Simulation summary

r2SCAN gives an O vacancy near the interface of HfO2/SiO2 on Si(001) (model 2) (0.5 Å into the amorphous SiO2 from interface 1, the upper (001) face of Si against SiO2, total charge 0, reaction: Si-Si + H2O → Si-OH + H-Si) (remark: one path at one site in one model; the bonds that change differ from those named; not checked against measurements) an energy of the initial state relative to the neutral site alone and H2O in the gas of -0.40 eV, an energy of the transition state relative to the neutral site alone and H2O in the gas of 2.05 eV and an energy of the final state relative to the neutral site alone and H2O in the gas of -0.34 eV.
r²SCAN+rVV10 predicts that the band of the Si-O stretch of OH bonded to Si (mixed with the motion of the slab's own bonds; bend of OH bonded to Si; the higher in wavenumber of 2 such; 5 modes per cell) at the reacting site before the step Sn-O-H* + HfCl4 → Sn-O-HfCl3* + HCl (earlier: SnCl4 binds at O-H and loses Cl as HCl, then H2O replaces the grafted group's Cl with OH, releasing HCl (three times)) on SiO2(101) (α-cristobalite, 4.9 single silanols/nm²) (1.6 nm² cell) (remark: not checked against measurements) has an infrared intensity (per cell, field normal to the surface) of 170 km/mol.
rev-vdW-DF2 gives CHCHC adsorbed on Rh(100) a shortest bond from adsorbate C to surface Rh of 1.93 Å, a longest C-C bond length within the adsorbate of 1.44 Å and a C-H bond length within the adsorbate of 1.10 Å.
r2SCAN gives Ag diffusion along the Σ3 (111)[1-10] symmetric tilt grain boundary in fcc Cu (remark: this method missed its lab check) a migration barrier of the pair of substitutional Ag and a vacancy on Cu sites (along [1-10]) of 0.78 eV and a migration barrier of the pair of substitutional Ag and a vacancy on Cu sites (along [11-2]) of 0.78 eV.
TASK on r²SCAN geometries predicts that F-43m AlAs with [Sn_Al] = 1.4×10²¹ cm⁻³ (6.25% of Al sites) (periodic array of neutral dopants, at the undoped r2SCAN lattice, no spin-orbit coupling) (remark: not checked against measurements; its carriers are neither clearly free nor bound) has a magnetic moment per dopant of 0.90 μB, a magnetic moment on Sn of 0.15 μB and a magnetic moment on Sn's neighbors of 0.23 μB.
RPBE predicts that Ru substituting for Si at the (114)[1-10] symmetric tilt grain boundary in C11b WSi2 (one solute atom per 0.82 nm²) (remark: not checked against measurements) has a segregation energy from a substitutional site in bulk WSi2 (negative if bound) (most stable site) of -3.22 eV.
ωB97M-V/SMD//B3LYP-D4 predicts that the aqueous cleavage of the Si-O bond of SiF3-OAl(OH)3⁻ (a cluster model of a silicate of Al) by water (3 further explicit waters, in pure water, associative path) (remark: this method missed its lab check; includes the metal's uptake of water; the metal may hold too few waters; forms with a further bridge, which can be much lower, were left out) has an electronic energy of the product complex relative to the separated reactants of -50.2 kJ/mol.
rev-vdW-DF2//r²SCAN+rVV10 gives the etch reaction ZnF2(s) + 2 Hacnac(g) → Zn(acnac)2(g) + 2 HF(g) (acnac = 4-iminopent-2-en-2-olate) of bulk ZnF2 crystal (space group P42/mnm) (remark: only r2SCAN+rVV10 has a lab check's verdict) an overall reaction energy per atom removed of 1.48 eV.